First-principles data

* L12 PdCu3 (space group Pm-3m): r2SCAN+SOC density of states within about 0.4 eV of the Fermi level 0.363 states/eV per atom
* cubic calcium nickel silicide (Ca3Ni4Si4) (space group No. 217), neutral Ni-on-Si antisite, 33 atoms per supercell: DFT (PBEsol) (remark: doubtful: the average over energy may be far from the value at the Fermi level itself, and can even change the other way) density of states within about 0.4 eV of the Fermi level 0.598 states/eV per atom
* tetragonal Nb-Au compound Nb3Au2 (space group No. 139), Nb-site La (next to 5 Au and 9 Nb), 1-in-15 replacement: hybrid DFT (HSE06) density of states within about 0.4 eV of the Fermi level 0.538 states/eV per atom
* cubic Co-Fe-Al compound Co2FeAl (space group No. 225), Fe-site Li, 1-in-8 replacement: hybrid DFT (HSE06) density of states within about 0.4 eV of the Fermi level 0.197 states/eV per atom, spin polarisation near the Fermi level 22.93 %, net spin moment of the cell 45 μB, largest spin moment on one atom 3.276 μB
* cubic V-Ir-Al compound V6IrAl (space group No. 200), Ir-site Ru, 1-in-4 replacement: MS0 density of states within about 0.4 eV of the Fermi level 0.839 states/eV per atom
* Mn2Fe2Co (space group I4/mmm): DFT (r2SCAN) density of states within about 0.4 eV of the Fermi level 0.719 states/eV per atom, spin polarisation near the Fermi level 38.98 %, largest spin moment on one atom 2.948 μB
* rhombohedral Pt-Cu compound Pt3Cu4 (space group No. 146): hybrid DFT (HSE06) density of states within about 0.4 eV of the Fermi level 0.423 states/eV per atom
* La2Pd4Zn3In (space group P-4m2), neutral La interstitial, 30-atom cell: hybrid DFT (HSE06) density of states within about 0.4 eV of the Fermi level 0.464 states/eV per atom
* monoclinic Mg3CuS2Te2 (space group No. 5): hybrid DFT (HSE06) density of states within about 0.4 eV of the Fermi level 0.294 states/eV per atom
* HfTiZn2 (space group Fm-3m), Hg substituting for Zn, 1 in 16: r2SCAN+SOC density of states within about 0.4 eV of the Fermi level 0.573 states/eV per atom
* Nb2RhAl3 (space group P63/mmc), neutral Rh vacancy, 36-atom cell: AM05 density of states within about 0.4 eV of the Fermi level 0.633 states/eV per atom
* cubic Laves phase ZrNi2: DFT (LDA) density of states within about 0.4 eV of the Fermi level 1.079 states/eV per atom
* monoclinic rhodium nickel indium boride (Rh2NiInB) (space group No. 10): DFT (r2SCAN) density of states within about 0.4 eV of the Fermi level 0.355 states/eV per atom
* tetragonal Ta-Mo compound TaMo8 (space group No. 139), Mo-site Pb (next to 6 Mo and 2 Ta), 1-in-24 replacement: DFT (PBEsol) density of states within about 0.4 eV of the Fermi level 0.614 states/eV per atom
* hexagonal scandium zirconium selenide (ScZrSe3) (space group No. 188): hybrid DFT (HSE06) density of states within about 0.4 eV of the Fermi level 0.226 states/eV per atom
* orthorhombic scandium gallium telluride (Sc5Ga2Te) (space group No. 69), Ga-site Al, 1-in-8 replacement: DFT (PBEsol) density of states within about 0.4 eV of the Fermi level 1.172 states/eV per atom
* monoclinic zirconium titanium telluride (ZrTiTe4) (space group No. 10), neutral Zr-on-Ti antisite, 24 atoms per supercell: r2SCAN+D3(BJ)-ATM density of states within about 0.4 eV of the Fermi level 0.361 states/eV per atom
* orthorhombic In5AlAs3Sb3 (space group No. 38), As-site Se (next to 6 In), 1-in-12 replacement: DFT (PBEsol) density of states within about 0.4 eV of the Fermi level 0.367 states/eV per atom
* LaAu2Ge2 (space group I4/mmm), neutral La vacancy, 25-atom cell: DFT (PBEsol) density of states within about 0.4 eV of the Fermi level 0.337 states/eV per atom
* LaFeAl11 (space group P-1), neutral La interstitial, 26-atom cell: OFR2 density of states within about 0.4 eV of the Fermi level 0.512 states/eV per atom
* tetragonal Sr-La-Bi compound SrLa2Bi9 (space group No. 123): DFT (LDA) density of states within about 0.4 eV of the Fermi level 0.573 states/eV per atom
* Ta4AlC3 MAX phase, Al-site Cu, 25% Cu doping: hybrid DFT (HSE06) density of states within about 0.4 eV of the Fermi level 0.272 states/eV per atom
* CrFeCo2 (space group P4/mmm), neutral Fe vacancy, 32-atom cell: DFT (r2SCAN) (remark: doubtful: the run may have ended in a false, metastable or unconverged electronic or spin state) density of states within about 0.4 eV of the Fermi level 1.063 states/eV per atom, spin polarisation near the Fermi level -14.58 %, net spin moment of the cell 39.44 μB
* triclinic TaW3S5Se3 (space group No. 1), Se-site As (site 3 of 3), 1-in-6 replacement: r2SCAN+D3(BJ) density of states within about 0.4 eV of the Fermi level 0.374 states/eV per atom